First-principles data

r2SCAN with half a core hole predicts that an O atom (neighbours Zn at 2.04 Å (which has 4 O), Zn at 2.09 Å (4 O), In at 2.11 Å (5 O), In at 2.15 Å (6 O)) in amorphous In-Zn mixed oxide with a molar In-to-Zn ratio of 1:2 (pristine, quenched model 3, 1 eV broadening, energies calibrated against the measured ZnO peak) (remark: not checked against measurements; a learned potential made the glass) has a peak cross-section of the O K-edge absorption (1st of 3 peaks) of 1.39 Mb, a peak cross-section of the O K-edge absorption (2nd of 3 peaks) of 0.78 Mb and a peak cross-section of the O K-edge absorption (3rd of 3 peaks) of 0.58 Mb.
ωB97X-D3(BJ) gives the protolytic ligand substitution of AlF3(g) with CH3C(O)OH(g) that produces Al(CH3C(O)O)F2(g) and releases HF(g) a reaction entropy at 298 K and 1 bar of -28.3 J/(mol K) and a zero-point contribution to the reaction enthalpy of -6.3 kJ/mol.
DD-RSH-CAM predicts that a Nb-on-Al substitution in cubic In3AlAs4 [P-43m] (ordered alloy) has an emission width at 300 K (electron capture at charge +1) of 0.19 eV.
optB88-vdW//rev-vdW-DF2 gives BH2OC(CH3)(CHC(CH3)(O))* → BH2* + acac* on Rh(211) (acac: acetylacetonate) (remark: the same calculation in rev-vdW-DF2 missed its lab check; a lower, chelated state may have been missed) an activation barrier from the adsorbed reactant of 0.96 eV.
PBEsol on HSE06 geometries predicts that a pair made of an Y-on-Al substitution and a C-on-O substitution in alpha-Al2O3 (charge +3, spin 1/2, about C1 symmetry, nucleus: C with 2 O at 1.40 to 1.41 Å, 2 Al at 2.19 to 2.27 Å and 1 Y at 2.31 Å, part of the defect and with the most spin) has an isotropic ¹³C hyperfine coupling a of 88.8 MHz, an axial ¹³C hyperfine coupling b (A∥ = a + 2b) of 63.9 MHz and a net spin on the atom (in its Voronoi cell) of 0.562 electrons.
DD-RSH-CAM predicts that a Mo-on-Zn substitution in cubic MgZn7Se8 [F-43m] (ordered-alloy cell, site 4b, Se coordination number 4, mean interatomic distance to these Se atoms 2.47 Å) has a distance from the Mo atom to its nearest neighbour, Se (charge +2) of 2.44 Å, a displacement of the Mo atom from the lattice site (charge +2) of 0.04 Å, a distance from the Mo atom to its nearest neighbour, Se (charge +1) of 2.48 Å, a displacement of the Mo atom from the lattice site (charge +1) of 0.12 Å, a distance from the Mo atom to its nearest neighbour, Se (charge 0) of 2.54 Å and a displacement of the Mo atom from the lattice site (charge 0) of 0.05 Å.
rev-vdW-DF2 predicts that an ordered monolayer of the carboxylic acid C12H24O2 (R-COOH → RCOO* + ½ H2, R = undecyl) on clean Pt(111) (3.75 × 10¹⁴ molecules/cm², 1 per cell) (remark: this kind of calculation missed its lab check) has a monolayer thickness (from the uncoated surface's top atom to the molecules', not counting H) of 12.7 Å.
r2SCAN meta-GGA gives an O atom (bonded to 1 Ga and 2 Zn; 3.33 Å from the defect) at an O vacancy (charge 0; the missing O was bonded to 3 Ga; nearest metals Ga at 1.5 Å, Ga at 1.9 Å, Ga at 2.1 Å, Zn at 3.2 Å and Zn at 3.6 Å) in amorphous Ga-Zn mixed oxide with a molar Ga-to-Zn ratio of 1:1 (remark: such values missed their lab check; a learned potential made the glass; includes a lasting rearrangement of the glass) a quadrupole coupling C_Q of ¹⁷O of 4.36 MHz and a field-gradient asymmetry η of 0.36.
r2SCAN on an unrelaxed geometry taken from a crystal gives gaseous Co2(C11H28Si4)(CO)6 (C11H28Si4 has SMILES C#C[Si]([Si](C)(C)C)([Si](C)(C)C)[Si](C)(C)C) (from the crystal with space group Pbca, 8 formula units per primitive cell) an energy of the S = 1 state relative to the S = 0 state of 143 kJ/mol, an energy of the S = 2 state relative to the S = 0 state of 437 kJ/mol, an energy of the S = 3 state relative to the S = 0 state of 757 kJ/mol, an energy of the S = 4 state relative to the S = 0 state of 1113 kJ/mol and an energy of the S = 5 state relative to the S = 0 state of 1469 kJ/mol.
PBE0-D3(BJ)/SMD//B3LYP-D4 predicts that the aqueous-phase reaction Sc(OH)2(H2O)-NHSc(OH)2(H2O) + H2O2 breaking the Sc-N bond but not the O-O bond of H2O2 (cluster model of ScN) (extra explicit waters: 3, etchant: 1 M, path: new group binds to the metal first) (remark: this method missed its lab check; the metal has fewer neighbors than in many solids, so may react far more easily than its film; the metal may hold too few waters; ωB97M-V's barriers on metals are below measured ones; forms with a further bridge, which can be much lower, were left out) has a Gibbs energy barrier at 25 °C (largest rise from the reactants or any minimum reached first, even off the path) of 48.0 kJ/mol and a log10 of the Eyring rate per bond in s⁻¹ (25 °C, 1 mol/L of etchant) of 4.4.
r2SCAN meta-GGA predicts that Sn on Al's site in Ga7AlAs8 [F-43m] (an ordered alloy) has a Bader charge of the Sn atom (defect charge +1) of 0.85 e.
TASK predicts that oxygen vacancy near the SiO2/Si(111) interface (distance to interface 2 = 2.2 Å, in a-SiO2, Si coordination number 2) (remark: one site in one model; the carrier is trapped on other atoms nearby; its rebonding leaves an atom further out short of a bond; the same calculation in HSE06 missed its lab check) has an effective correlation energy U (charge +1) of -1.03 eV.
r2SCAN+rVV10//rev-vdW-DF2 gives the reaction Al(CH3CH(CH2)CH3)(N(CH3)2)* → Al(CH3CH(CH2)CH3)* + N(CH3)2* on Al-terminated D023-ZrAl3(110) (remark: this method puts whole depositions too far uphill) a reaction energy (each species adsorbed separately) of -0.03 eV.
PBEsol on HSE06 geometries predicts that a pair made of a Zn-on-Sn substitution and a Ga-on-Sn substitution in tetragonal rutile SnO2 (charge -2, spin 1/2, about Cs symmetry, nucleus: Sn with 6 O at 2.06 to 2.07 Å, 4.82 Å from the atom with the most spin, mean of 2 alike) has a net spin on the atom (in its Voronoi cell) of 0.000 electrons.
harmonic transition-state theory on r2SCAN+rVV10//rev-vdW-DF2 predicts that the reaction Ru(C2H5)Cp(CO)2* → Ru(cyclo[CCHCHCHCH])(C2H5)(CO)2* + H* on Ru(10-15) precovered with 8.9 O per nm² (A = 1.69 nm²) (remark: the same calculation in rev-vdW-DF2 missed its lab check on clean surfaces' barriers; the layer has a lower arrangement that the search missed; the layer rearranges into a higher form than its reference, and a lower one may exist; the search may have missed a lower arrangement of the layer; may be too fast, as any rise to the separated fragments isn't counted) has a log10 of the reaction probability per collision from the gas (300 °C, if the layer doesn't block it) of 0.0.
LAK ΔSCF on r2SCAN geometries predicts that a Ga atom (neighbours O at 1.84, 1.85, 1.87 and 1.89 Å; nearest metal Ga at 3.17 Å; 3.3 Å from the defect) at interstitial H (charge +1; as a hydroxyl; nearest metals Ga at 2.4 Å, Ga at 2.5 Å, Ga at 2.6 Å, Ga at 2.8 Å and Ga at 3.1 Å) in amorphous In-Ga mixed oxide with a molar In-to-Ga ratio of 1:5 (remark: not checked against measurements; a learned potential made the glass; includes a lasting rearrangement of the glass; without the cell's charged background, about 0.2 eV higher per unit of positive charge) has a core-level Ga 2p binding-energy shift (relative to its element's mean in the defect-free film) of 0.01 eV.